Calculated properties

Calculations on the first transition structure for solution-phase (water) oxidation of the Si–Si linkage of Si(SiH₃)(OH)₂–SiH₃, a silicon cluster model, by HO₂⁻ (4 further explicit waters, etchant at 1 mol/L, multistep oxidation; at this point: Si-O forms) with ωB97M-V/SMD//B3LYP-D4 yield a Si–Si(leaving group) Wiberg bond index of 0.91, a partial charge on the central Si from IAO population analysis of 1.10 e, an IAO charge on the leaving Si of 0.31 e and a forming-bond Si–O Wiberg index of 0.22.

With ωB97M-V/SMD//B3LYP-D4, we obtain for the first intermediate in the aqueous cleavage of the Si-Si bond of SiF3-SiH2F (a cluster model of silicon) by OH⁻ (3 further explicit waters, etchant at 1 mol/L, associative path; at this point: adduct) a Si–Si(leaving group) Wiberg bond index of 0.85, a partial charge on the central Si from IAO population analysis of 1.64 e, an IAO charge on the leaving Si of 0.76 e and a WBI(Si–O, new bond) of 0.71.

Calculations on the second intermediate in the aqueous cleavage of the Si-Si bond of SiH2-Si on an edge of a ten-atom cage cut from silicon and capped with H, as on a (100) face (a cluster model of silicon) by NH2O⁻ (3 further explicit waters, etchant at 1 mol/L, associative path; at this point: with the bond broken and a new group on the center) with ωB97M-V/SMD//B3LYP-D4 yield a Si–Si(leaving group) Wiberg bond index of 0.39, a partial charge on the central Si from IAO population analysis of 0.70 e, an IAO charge on the leaving Si of -0.27 e and a WBI(Si–O, new bond) of 0.54.

With ωB97M-V/SMD//B3LYP-D4, we obtain for the first intermediate in the aqueous oxidation of the Si-Si bond of SiF3-SiF3 (a cluster model of silicon) by peracetic acid (3 further explicit waters, etchant at 1 mol/L, multistep oxidation; at this point: with the bond whole) a Si–Si(leaving group) Wiberg bond index of 0.81, a partial charge on the central Si from IAO population analysis of 1.57 e and an IAO charge on the leaving Si of 1.63 e.

With ωB97M-V/SMD//B3LYP-D4, we obtain for the first transition state in the aqueous cleavage of the Si-Si bond of SiHF-Si on an edge of a ten-atom cage cut from silicon and capped with H, as on a (100) face (a cluster model of silicon) by acid hydrolysis with H3O⁺ (3 further explicit waters, etchant at 1 mol/L, associative path; at this point: Si-O forms and 2 H transfers) a Si–Si(leaving group) Wiberg bond index of 0.86, a partial charge on the central Si from IAO population analysis of 0.88 e, an IAO charge on the leaving Si of -0.07 e and a forming-bond Si–O Wiberg index of 0.40.

With ωB97M-V/SMD//B3LYP-D4, we obtain for the intermediate in the aqueous cleavage of the Si-Si bond of SiH3-SiH3 (a cluster model of silicon) by HF (6 further explicit waters, etchant at 1 mol/L, associative path; at this point: adduct) a Si–Si(leaving group) Wiberg bond index of 0.98, a partial charge on the central Si from IAO population analysis of 0.58 e, an IAO charge on the leaving Si of 0.33 e and a WBI(Si–F, new bond) of 0.28.

With ωB97M-V/SMD//B3LYP-D4, we obtain for the intermediate of aqueous H₂O₂-mediated Si–Si bond oxidation in SiF₃-SiH(SiH₃)₂, a cluster model of Si (3 further explicit waters, etchant at 1 mol/L, multistep oxidation; at this point: adduct) a Si–Si(leaving group) Wiberg bond index of 0.84, a partial charge on the central Si from IAO population analysis of 1.67 e, an IAO charge on the leaving Si of -0.10 e and a WBI(Si–O, new bond) of 0.52.

With ωB97M-V/SMD//B3LYP-D4, we obtain for the first transition state in the aqueous cleavage of the Si-Si bond of SiH3-SiH3 (a cluster model of silicon) by F⁻ (2 further explicit waters, etchant at 1 mol/L, associative path; at this point: Si-F forms) a Si–Si(leaving group) Wiberg bond index of 0.98, a partial charge on the central Si from IAO population analysis of 0.52 e, an IAO charge on the leaving Si of 0.34 e and a forming-bond Si–F Wiberg index of 0.22.